Calculated properties

Formula & Space group & Case & Functional & Remark & Result \\
\hline
hydroxylated wurtzite ZnO(0001), with 5.6 bridging OH per nm² & - & surface Zn atom (bonded to 4 O; 1.3 Å below the adsorbate-free surface's top heavy atom) beside intact adsorbed SiH4, coverage 0.92 per nm² & r2SCAN on r2SCAN+rVV10 geometries & the slab has an unscreened polarization field; at best metastable, as a reacted form is lower; a bond of the surface opens & Bader charge of Zn (ground state) 1.29 e; Bader charge of Zn (with the core hole, counting its charge) 1.88 e \\
zinc-blende ZnS & F-43m & Ag on Zn's site next to a vacancy of Zn, charge -1, atom: Zn with 3 S at 2.25 to 2.28 Å, 4.2 Å from the defect & r2SCAN & - & Bader charge of Zn (ground state) 0.91 e; change in the Bader charge of Zn (from the perfect crystal) -0.03 e \\